DFT results

| Formula | Symmetry | System | Functional | Result |
|---|---|---|---|---|
| CoPdSi2 | P4mm | - | PET-OMat-S (machine-learned potential) | bulk modulus 172 GPa |
| HFeS2 | P-1 | external pressure of 6 GPa | GGA-PBEsol | average DOS within approximately ±0.4 eV of the Fermi level 0.427 states/eV per atom |
| Ti3Zn | Pmm2 | -0.75% biaxial strain in the (001) plane | GGA-PBEsol | unit cell dimension a 2.758 Å; unit-cell edge length b 4.622 Å; length of lattice vector c 4.922 Å; ρ 5.530 g/cc; ⟨dNN⟩ 2.758 Å; minimum distance from Zn to its nearest neighbors 2.758 Å |
| PtNiSi2 | Pmn21 | - | GGA-PBE | V/N 13.9 A^3/atom |